{"formula": "CdMg3Te4", "sg": "P-43m", "case": "Au_{Cd} center, ordered alloy", "xc": "DD-RSH-CAM", "remark": "this charge state isn't settled", "nearest-neighbour Au–Te distance, charge state +3 [Å]": 2.59, "Δr(Au) from the lattice site, q = +3 [Å]": 0.95, "nearest-neighbour Au–Te distance, charge state -1 [Å]": 2.78, "Δr(Au) from the lattice site, q = -1 [Å]": 0.02}